{"formula": "NbO", "sg": "Pm-3m, #221", "xc": "r2SCAN", "enthalpy of formation [eV atom⁻¹]": -2.22, "observed": "formation enthalpy = -2.14 eV/atom (298 K)"}
{"formula": "B2C2Ta2W", "sg": "P6_3/mmc, #194", "xc": "r2SCAN", "enthalpy of formation [eV atom⁻¹]": -0.25}
{"formula": "AlLiS2", "sg": "I-42d, #122", "xc": "r2SCAN", "enthalpy of formation [eV atom⁻¹]": -1.47}
{"formula": "C5HfScW3", "sg": "P3m1, #156", "xc": "r2SCAN", "enthalpy of formation [eV atom⁻¹]": -0.45}